Simulation summary

At the transition-state theory on rev-vdW-DF2//r2SCAN+rVV10 (no better than guessing on published processes) level, the initial uptake of MoCl5 after the inhibitor tris(dimethylamino)(methyl)silane (100 Pa; a full layer wherever it stays) on Mo(110) (bare) against a-Si3N4 terminated by NH2 at 4.3 per nm² and NH at 4.3 per nm² (under 10 Pa of precursor) (remark: this method missed its lab check on sticking probabilities; first steps on ideal surfaces, not a film's selectivity; one patch of a glass that a learned potential made; the limits are for a further step that takes 1 s or no time; the slab has a lower form; this approach missed its lab check on selectivity; uptake on Mo(110) may be too high; uptake on Si3N4 may be too high) shows a lower limit of log_10[R_uptake(Mo(110))/R_uptake(Si3N4)] at 400 °C of -0.8 and an upper bound for the uptake rate on Mo(110) relative to that on Si3N4, as log10, at 400 °C of 0.5.